First-principles data

* hydroxyl-covered monoclinic HfO$_2$(-111) with OH densities of 2.3 nm⁻² (terminal) and 2.3 nm⁻² (bridging), surface Hf atom (bonded to 6 O, and to O of the adsorbate; 1.6 Å below the adsorbate-free surface's top heavy atom) beside the adsorbed product of the step O-H* + O-Ga(OH)2* → (O)2Ga(OH)* + H2O (earlier: GaMe3 binds at O-H and loses Me as CH4, then H2O replaces the grafted group's Me with OH, releasing CH4 (twice)), coverage = 0.76/nm2: r²SCAN ΔSCF on r²SCAN+rVV10 geometries (remark: its lab check passed, but had no case like this; its calibration, in a metal, may not carry over; the product may have lower forms; less sure for a transition metal in a compound) Hf 4f7/2 core ionization energy (relative to the vacuum level of the surface with no adsorbate, calibrated using one experimental peak) 21.61 eV